{"formula": "titanium platinum oxide (TiPtO4)", "sg": "I4_1md", "xc": "SevenNet-0 (machine-learned potential)", "average volume per atom [Å^3/atom]": 11.2}
{"formula": "HfTiNi2GaBi", "sg": "Fdd2", "xc": "DFT-r2SCAN", "directionally averaged hole effective mass (harmonic mean) [m_0]": 0.712, "excess enthalpy over a mechanical mixture of I-42d Hf2Ni2GaBi and I-42d Ti2Ni2GaBi [meV per atom]": 7.798}
{"formula": "ZrPd4Zn5", "sg": "P4/mmm", "xc": "DFT-HSE06", "calculated band gap Eg [eV]": 0.00}
{"formula": "gallium aluminum oxide (Ga2Al3O8)", "sg": "C2/m", "case": "(100) surface, 13.5 Å thin film", "xc": "HISS", "calculated band gap Eg [eV]": 0.00}
{"formula": "ZrTaIr2", "sg": "P4/mmm", "case": "(110) surface, 4.2 Å film", "xc": "DFT-r2SCAN", "density of states within about 0.2 eV of the Fermi energy [states/eV per atom]": 0.975}
{"formula": "cadmium zinc telluride (Cd5ZnTe6)", "sg": "R3", "case": "Cl substitutional on Te (site 3 of 4), 1-in-12 replacement", "xc": "DFT-r2SCAN", "a-axis length [Å]": 7.955, "c-axis length [Å]": 22.32, "mean distance between the dopant and its 4 nearest neighbours [Å]": 2.822, "relative change in mean atomic volume [%]": -0.256}
{"formula": "Sc5SiS4", "sg": "I4/m", "case": "Al substitutional on Si, 1-in-4 replacement", "xc": "DFT-PBEsol", "substitutional energy [eV]": 1.70}
{"formula": "rubidium lead oxide (Rb2PbO3)", "sg": "Pnma", "xc": "HSE03", "calculated lowest direct band-gap energy E_dir [eV]": 2.555}
{"formula": "tin monosulfide (SnS)", "sg": "I4/m", "case": "(100) surface, 11.1 Å thin film", "xc": "MS0", "remark": "doubtful: it includes the strain energy of another functional's geometry", "surface energy [J/m^2]": 0.06}
{"formula": "Cd7S2Te5", "sg": "R3m", "case": "Hg substitutional on Cd (site 6 of 7), 1-in-21 replacement", "xc": "DFT-HSE06", "calculated widest band gap in the vicinity of the Fermi level [eV]": 0.954, "calculated gap between the highest occupied and lowest unoccupied levels [eV]": 0.954}
{"formula": "Cs2HgF6", "sg": "Fm-3m", "case": "neutral F vacancy, 36-atom cell, from the pure elements", "xc": "DFT-HSE06", "remark": "doubtful: it includes the strain energy of another functional's geometry", "E_f [eV]": -0.31}
{"formula": "gallium antimonide (GaSb)", "sg": "I-4m2", "case": "(100) surface, 13.6 Å thin film", "xc": "DFT-PBEsol", "density of states within about 0.2 eV of the Fermi energy [states/eV per atom]": 0.455}
{"formula": "intermetallic Pd3InSn2(100) surface", "sg": "Cmcm", "case": "12.2 Å thin film", "xc": "DFT-HSE06", "remark": "doubtful: it includes the strain energy of another functional's geometry", "surface energy [J/m^2]": 1.06}
{"formula": "yttrium copper aluminum silicide (Y3CuAl3Si2)", "sg": "P-62m", "case": "(10-10) surface, 5.9 Å thin film", "xc": "DFT-HSE06", "E_vac − EF [eV]": 3.07}
{"formula": "intermetallic Mg2RuSn", "sg": "P6_3/mmc", "case": "neutral Mg on the Ru site, 32-atom supercell, elemental reference states", "xc": "DFT-HSE06", "remark": "doubtful: it includes the strain energy of another functional's geometry", "E_f [eV]": 0.75}
{"formula": "boron monoselenide (BSe)", "sg": "Fmm2", "case": "two-dimensional crystal, thickness of 2 layers", "xc": "HISS", "remark": "doubtful: the result may owe much to the strain of another method's geometry", "calculated lowest direct band-gap energy E_dir [eV]": 4.388, "directionally averaged hole effective mass (harmonic mean) [m_0]": 7.418}
{"formula": "MgZnS2", "sg": "P-4m2", "case": "Sb substituting for S, 1 in 16", "xc": "MS0", "total spin magnetic moment of the cell [μ_B]": 0.998, "max. atomic spin moment ms [μ_B]": 0.281}
{"formula": "niobium titanium carbide (Nb2TiC3)", "sg": "C2/m", "case": "N substitutional on C (site 1 of 2), 1-in-18 replacement", "xc": "optPBE-vdW", "density of states within about 0.4 eV of the Fermi energy [states/eV per atom]": 0.339}
{"formula": "Hf2V2C3N", "sg": "Pmmm", "case": "neutral vanadium vacancy (next to 4 C and 2 N), 32-atom supercell, elemental reference states", "xc": "rev-vdW-DF2", "remark": "doubtful: it includes the strain energy of another functional's geometry", "E_f [eV]": 3.79}
{"formula": "ruthenium aluminum silicide (RuAl6Si2)", "sg": "P-62m", "case": "(10-10) surface, 17.5 Å thin film", "xc": "DFT-PBEsol", "surface energy [J/m^2]": 1.03}
{"formula": "cobalt nickel germanide (CoNiGe)", "sg": "Pmc2_1", "case": "(110) surface, 10.0 Å thin film", "xc": "DFT-r2SCAN", "E_vac − EF [eV]": 4.77}
{"formula": "Ga2AlN2P", "sg": "P3m1", "case": "neutral N vacancy (next to 3 Al and 1 Ga), 24-atom simulation cell", "xc": "DFT-r2SCAN", "mean radial shift ⟨Δr⟩ of the defect's first neighbours (negative if inward) [Å]": 0.004, "max. displacement of host atoms [Å]": 0.286}
{"formula": "intermetallic Zr4AuGa", "sg": "P4/mcc", "case": "neutral Ga vacancy, 24-atom simulation cell", "xc": "DFT-HSE06", "density of states within about 0.4 eV of the Fermi energy [states/eV per atom]": 0.913}
{"formula": "Cd3ZnSe2Te2", "sg": "Pm", "case": "I substituting for Se (next to 3 Cd and 1 Zn), 1 in 8", "xc": "r2SCAN+SOC", "remark": "doubtful: it includes the strain energy of another functional's geometry", "substitutional energy [eV]": 1.39}